Compound & Symmetry & Case & Theory & Energy of substitution [eV] \\
\hline
SnW2MoS8 & Pmm2 & Sb substituting for W (site 1 of 2), 1 in 4 & r2SCAN+D3(BJ) & 3.91 \\
TaMoN & P4/nmm & Zr substituting for Ta, 1 in 8 & r²SCAN & -1.29 \\